* KTi3O6 [P21/m]: DFT-HSE06 (remark: doubtful: it includes the strain energy of another functional's geometry) E_f -2.9 eV/atom
* ordered Ta₀.₂₅Nb₀.₇₅Ni₂Cu [Fmm2, orthorhombic]: PET-OMat-S (machine-learned potential) E_f -0.2 eV/atom
* Al₅PNAsSb₂ [Cm, monoclinic]: r2SCAN+rVV10 (remark: doubtful: it includes the strain energy of another functional's geometry) E_f -0.4 eV/atom
* Sr2Au4ZnAl3 [P-4m2]: DFT-PBEsol E_f -0.6 eV/atom
* LaLuO₃ [R3̄, rhombohedral]: OFR2 E_f -3.6 eV/atom
* alpha-WO₃ [P4/nmm, tetragonal]: DFT-PBEsol E_f -2.2 eV/atom; vs measured: WO3 (α): formation enthalpy = -848 kJ/mol (298 K)
* ordered Ta₀.₂₅Nb₀.₇₅N [Pmm2, orthorhombic]: DFT-r2SCAN E_f -1.3 eV/atom
* B₈P₂As₂Bi₃Sb [Pm, monoclinic]: DFT-HSE06 E_f 0.4 eV/atom
* Mg₂RuSn [P6₃/mmc, hexagonal]: r2SCAN+SOC (remark: doubtful: it includes the strain energy of another functional's geometry) E_f -0.2 eV/atom
* cubic Zr₂C: DFT-PBEsol E_f -0.7 eV/atom
* NiPt₃Ge₂ [Pmc2₁, orthorhombic]: DFT-PBEsol E_f -0.3 eV/atom
* VSiTe [P4/nmm, tetragonal]: rMS-RPBEl (remark: doubtful: it includes the strain energy of another functional's geometry) E_f -0.3 eV/atom